* H₂CdO₂ in P3̄m1: PBEsol on HSE06 bands+SOC electron mobility at 300 K (mean over directions) 113.4 cm²/(V s), electron mobility at 300 K (in the basal plane) 128.7 cm²/(V s), electron mobility at 300 K (along c) 82.67 cm²/(V s), electron mobility at 300 K (in the strained plane, on average) 128.7 cm²/(V s), electron mobility at 300 K (normal to the strained plane) 82.67 cm²/(V s)
* AlGa3N4 in P-43m: PBEsol on HSE06 bands+SOC electron mobility at 300 K (mean over directions) 1269 cm²/(V s), hole mobility at 300 K (mean over directions) 52.05 cm²/(V s); vs experimental value: Al0.25Ga0.75N (alloy, amorphous): electron mobility = 63.1 cm²/(V s) (film, 4.6e+10 carriers per cm³, Hall mobility, undoped, pulsed laser deposited)